Calculations on a surface Ru atom (bonded to 6 Al and 4 Ru, and to N of the adsorbate; 0.1 Å above the adsorbate-free surface's top heavy atom; one of 2 alike) beside intact adsorbed N2H4 on bare RuAl(110) (coverage 1.00 per nm²) with RPBE ΔSCF on r2SCAN+rVV10 geometries (remark: its lab check passed, but had no case like this) yield a core-level Ru 3d5/2 binding-energy shift (relative to the substrate's own line) of 0.19 eV.